CHGNet 0.3.0 (machine-learned potential) run on InGaPAs (space group R3m), -4.5% biaxial strain in the (0001) plane finished: softest optical mode frequency at q = 0 (negative if unstable) = 15.01 1/cm
r2SCAN meta-GGA run on BaCuAg (space group Amm2) finished: D(E) averaged from about 0.4 eV below to about 0.4 eV above E_F = 0.430 states/eV per atom, maximum phonon frequency at Γ (simulation cell) = 145.2 1/cm, energy relative to the composition-weighted average of BaAg2 and BaCu2 in their P6/mmm forms = 16.81 meV atom⁻¹
SevenNet-l3i5 (machine-learned potential) run on CuCd2GaSe4 (space group I-4) (remark: without LO-TO splitting) finished: top zone-centre optical mode = 220 1/cm
r2SCAN+D4 run on lanthanum orthoantimonate (LaSbO4) (space group C2/c) finished: static k value = 14